| Crystal | Symmetry | Functional | Calculated band gap [eV] |
|---|---|---|---|
| ordered Cd0.5Zn0.5PbO2 | Imm2 | HSEsol | 2.46 |